Calculated properties

Formula & Symmetry & Method & Result \\
\hline
monoclinic FrTiPo2 & C2/c & r2SCAN+rVV10 & mean Bader basin volume (Fr) 46.7 Å³; mean Bader basin volume (Ti) 14.7 Å³; mean Bader basin volume (Po) 57.2 Å³ \\
orthorhombic Ti12ZnSn3 & Pmmm & DFT-r2SCAN & mean Bader basin volume (Ti) 14.5 Å³; mean Bader basin volume (Zn) 22.6 Å³; mean Bader basin volume (Sn) 28.4 Å³ \\
tetragonal La2CoCu3As4 & P-4m2 & DFT-r2SCAN & mean Bader basin volume (La) 21.3 Å³; mean Bader basin volume (Co) 14.2 Å³; mean Bader basin volume (Cu) 13.4 Å³; mean Bader basin volume (As) 21.1 Å³ \\
triclinic C12H12I3N2Sb & P-1 & r2SCAN+rVV10 & mean Bader basin volume (N) 14.5 Å³; mean Bader basin volume (H) 6.7 Å³; mean Bader basin volume (C) 10.5 Å³; mean Bader basin volume (Sb) 22.0 Å³; mean Bader basin volume (I) 50.4 Å³ \\
cubic CaIr4As12 & Im-3 & DFT-r2SCAN & mean Bader basin volume (Ca) 13.8 Å³; mean Bader basin volume (Ir) 19.0 Å³; mean Bader basin volume (As) 19.0 Å³ \\
Pb2OF2 & P42/nmc & DFT-r2SCAN & mean Bader basin volume (Pb) 24.9 Å³; mean Bader basin volume (O) 14.4 Å³; mean Bader basin volume (F) 15.8 Å³ \\
monoclinic CuGeO3 & P21/c & DFT-r2SCAN & mean Bader basin volume (Cu) 9.9 Å³; mean Bader basin volume (Ge) 6.9 Å³; mean Bader basin volume (O) 11.4 Å³ \\
monoclinic Cs2Au2P2S6 & C2/m & r2SCAN+rVV10 & mean Bader basin volume (Cs) 35.4 Å³; mean Bader basin volume (Au) 29.3 Å³; mean Bader basin volume (P) 11.0 Å³; mean Bader basin volume (S) 28.9 Å³ \\
MgAu(SeO3)2 & C2/m & DFT-r2SCAN & mean Bader basin volume (Mg) 4.8 Å³; mean Bader basin volume (Au) 21.8 Å³; mean Bader basin volume (Se) 16.2 Å³; mean Bader basin volume (O) 14.9 Å³ \\
NiV2O6 & P-1 & r2SCAN+U & mean Bader basin volume (Ni) 8.4 Å³; mean Bader basin volume (V) 6.9 Å³; mean Bader basin volume (O) 12.6 Å³ \\
monoclinic RhPt7B3 & Cm & DFT-r2SCAN & mean Bader basin volume (Rh) 13.7 Å³; mean Bader basin volume (Pt) 16.5 Å³; mean Bader basin volume (B) 5.8 Å³ \\
monoclinic La2PdPtZn & P21/m & DFT-r2SCAN & mean Bader basin volume (La) 23.5 Å³; mean Bader basin volume (Pd) 28.9 Å³; mean Bader basin volume (Pt) 25.9 Å³; mean Bader basin volume (Zn) 17.1 Å³ \\
tetragonal DyNi2B2C & I4/mmm & DFT-r2SCAN & mean Bader basin volume (Dy) 14.1 Å³; mean Bader basin volume (Ni) 11.8 Å³; mean Bader basin volume (B) 6.5 Å³; mean Bader basin volume (C) 13.6 Å³ \\
CsMn4S8 & R-3m & r2SCAN+rVV10 & mean Bader basin volume (Cs) 38.8 Å³; mean Bader basin volume (Mn) 9.0 Å³; mean Bader basin volume (S) 26.2 Å³ \\
La6Ag5In & Cmmm & DFT-r2SCAN & mean Bader basin volume (La) 25.2 Å³; mean Bader basin volume (Ag) 30.8 Å³; mean Bader basin volume (In) 34.1 Å³ \\
monoclinic NaHgGaBr4 & C2/m & r2SCAN+rVV10 & mean Bader basin volume (Na) 10.3 Å³; mean Bader basin volume (Hg) 39.8 Å³; mean Bader basin volume (Ga) 12.5 Å³; mean Bader basin volume (Br) 40.0 Å³ \\